Task: estimate the DFT-r2SCAN result for Zr8Si (I4/mmm).
Answer: DOS(E_F) 0.88 per eV per atom

Q: What does GW (G0W0@r2SCAN) give for MgSeO4 (Cmcm)?
A: The calculated band gap is 6.9 eV.

Q: What does r2SCAN shifted to the HSE06 gap give for YMnInS3 (Cmcm)?
A: The refractive index along the a axis at 589 nm is 2.86, the refractive index along the b axis at 589 nm is 2.75 and the index of refraction for c-polarized light (589 nm) is 2.81.

Task: estimate the DFT-HSE06 result for AuPClF3 (Pnma).
Answer: calculated band gap 4.2 eV

Q: What does DFT-r2SCAN give for La3Mg4Ir4 (Immm)?
A: The ΔE_f is -0.6 eV atom⁻¹.

Q: What does DFT-r2SCAN give for Ti₆C₅F (C2/m)?
A: The ħω_p is 3.95 eV, the √⟨v_F²⟩ is 4.42 ×10⁵ m/s, the ρ_0λ product is 14.3 ×10⁻¹⁶ Ω m², the minimum plasma frequency is 3.69 eV, the highest plasma frequency ω_p in any direction is 4.30 eV and the ρλ along the most favorable axis is 12.7 ×10⁻¹⁶ Ω m².

Q: What does r2SCAN+U give for NaNpTaO6 (P-31c)?
A: The V_zz(Na) is 0.093 ×10²¹ V/m², the quadrupole asymmetry parameter for sodium is 0.00, the unsigned quadrupole coupling constant (QCC) of Na is 0.233 MHz, the Na NQR frequency ν_NQR (highest line) is 0.116 MHz, the V_zz(Ta) is 12.2 ×10²¹ V/m² and the quadrupole asymmetry parameter for tantalum is 0.00.

Q: What does DFT-r2SCAN give for ScMg₂In₄ (Cmmm) (remark: metallic, and in good metals electrons carry most of the heat)?
A: The bulk/shear modulus ratio is 1.95, the speed of sound (longitudinal) is 4.04 km s⁻¹, the S-wave velocity V_S is 2.23 km s⁻¹, the Debye velocity is 2.49 km s⁻¹, the Debye temp. is 255 K and the κ_min is 0.56 W/(m·K).